DFT results

ωB97X-D3(BJ) predicts that the gas-phase proton-transfer reaction Nb(NH₂)F₄ + NH₃ → Nb(NH₂)₂F₃ + HF has a distance between the Nb and F atoms of the reacting bond in the first reactant of 1.85 angstrom, a Nb–F Mayer bond order in the first reactant (reacting bond) of 0.92, a Nb Hirshfeld charge (first reactant) of 1.08 e, a H–N bond length (reacting bond, second reactant) of 1.01 angstrom and a BO_Mayer(H–N) of the reacting bond in reactant 2 of 1.00.